compound & system & theory & remark & activation energy of diffusion [eV] \\
\hline
single H atom inserted into amorphous Ti$_{42}$Si$_{8}$N$_{50}$ & not ZPE-corrected, mean across cells & RPBE on rescaled r2SCAN geometries & not checked against measurements; the glass itself settled at a site, which makes this unsure; for H in metallic glasses such barriers are mostly above the measured ones; a learned potential made the glass & 1.69 \\
single C atom inserted into amorphous TaN & not ZPE-corrected, mean across cells & PBEsol on rescaled r2SCAN geometries & not checked against measurements; a most stable site has a host atom moved to another place, and a lower one may have been missed; leaves out a cell with no converged saddle; for H in metallic glasses such barriers are mostly above the measured ones; a learned potential made the glass & 3.61 \\